Calculated properties

Experiment gives unstrained Bi2Se3 (tetradymite, R-3m) a band gap of 0.27 eV (298 K). Within HLE17, rhombohedral dibismuth triselenide (+2.4% strain applied along the [112̄0] axis) is found to have a computed Eg^dir of 0.796 eV.
Within PBEsol, NaLiCdO2 (C2/m) (+1.5% biaxial strain in the (001) plane) is found to have a volume per atom of 13.2 Å³ per atom.
discandium trisulfide (#62) was studied in HISS, where its volume per atom equals 18.5 Å³ per atom.
Within LDA, Rh₂PdSb (#139) is found to have a volume per atom of 14.9 Å³ per atom.
NbTaCr (Imma) was studied in PBEsol (remark: without LO-TO splitting), where its top zone-centre optical mode equals 350 cm^-1.
BaRa3Pd2O6 (C2) was studied in r²SCAN (remark: doubtful: the cell and its end members may not have kept one structure), where its Ra₂PdO₃–Ba₂PdO₃ mixing energy (Immm endmembers as reference) equals 2.486 meV per atom.
Within PET-OMAD-S (machine-learned potential), Sc2AuCuGe2 (P3m1) is found to have an arithmetic mean of the Voigt and Reuss shear moduli of 58.43 GPa, an E_VRH of 148.6 GPa, an elastic tensor component C11 of 198.6 GPa, an elastic tensor component C12 of 104.5 GPa, an elastic tensor component C13 of 53.47 GPa and an elastic tensor component C33 of 169.4 GPa.
Within LDA, IrSnTe₄ (#2) is found to have a density of electronic states g(E) within roughly 0.4 eV on either side of the Fermi level of 0.417 states/eV per atom.